Computed values

r²SCAN run on Ag3CuAl2 (#156), Ga-for-Al substitution (Ga_Al) (site 2 of 2), sublattice concentration 1/8 finished: D(E) averaged from about 0.4 eV below to about 0.4 eV above EF = 0.275 states/eV per atom
PBEsol run on MgLu3Rh3Cu2 (#38) finished: D(E) averaged from about 0.4 eV below to about 0.4 eV above EF = 0.441 states/eV per atom
HSE06 run on Ti4NbAl5 (#8) finished: D(E) averaged from about 0.4 eV below to about 0.4 eV above EF = 0.502 states/eV per atom
r²SCAN+SOC run on BaLa2Zn3 (#123), neutral Zn on the La site (Zn_La), 24-atom host supercell finished: D(E) averaged from about 0.4 eV below to about 0.4 eV above EF = 0.844 states/eV per atom
HSE06 run on IrCuZn6 (#25), neutral Zn-site vacancy (V_Zn) (site 2 of 4), 32-atom host supercell finished: D(E) averaged from about 0.4 eV below to about 0.4 eV above EF = 0.242 states/eV per atom
BEEF-vdW run on Ag2Cu3NiSn2 (#6) finished: D(E) averaged from about 0.4 eV below to about 0.4 eV above EF = 0.364 states/eV per atom
PBEsol run on B2 TiRu (Pm-3m), Li substituting for Ti, 1 in 16 finished: D(E) averaged from about 0.4 eV below to about 0.4 eV above EF = 0.337 states/eV per atom
HISS run on YRhGe (#62) finished: D(E) averaged from about 0.4 eV below to about 0.4 eV above EF = 0.323 states/eV per atom
optB88-vdW run on NbWS3Te (#25), Fe-for-W substitution (Fe_W) (6-fold site), doped with 12.5% iron finished: D(E) averaged from about 0.4 eV below to about 0.4 eV above EF = 0.368 states/eV per atom
optB88-vdW run on La2Pd4Sn3Ge (#21) finished: D(E) averaged from about 0.4 eV below to about 0.4 eV above EF = 0.565 states/eV per atom
HSE06 run on Ba3ZrTa2O9 (#123) finished: D(E) averaged from about 0.4 eV below to about 0.4 eV above EF = 0.161 states/eV per atom
LDA run on TiIr2Ga (#123), neutral Ga on the Ti site (Ga_Ti), 32-atom host supercell finished: D(E) averaged from about 0.4 eV below to about 0.4 eV above EF = 0.423 states/eV per atom
PBEsol run on Y3RhPd2In2Sn (#8), neutral Rh on the Pd site (Rh_Pd), 27-atom host supercell finished: D(E) averaged from about 0.4 eV below to about 0.4 eV above EF = 0.648 states/eV per atom
PBEsol run on niobium (Nb), substitutional As impurity (As_Nb), doped with 3.12% arsenic finished: D(E) averaged from about 0.4 eV below to about 0.4 eV above EF = 1.207 states/eV per atom
r²SCAN+D3(BJ) run on Ba2LaTi3O9 (#10), Mo-for-Ti substitution (Mo_Ti) (site 2 of 2), sublattice concentration 1/6 finished: D(E) averaged from about 0.4 eV below to about 0.4 eV above EF = 0.152 states/eV per atom, spin polarisation in the vicinity of the Fermi level = -49.41 %, M_tot per cell = 2 μ_B, largest local spin magnetic moment μ_spin = 1.392 μ_B
HSE06 run on Au7Zn (#225), Hg-for-Zn substitution (Hg_Zn), sublattice concentration 1/4 finished: D(E) averaged from about 0.4 eV below to about 0.4 eV above EF = 0.258 states/eV per atom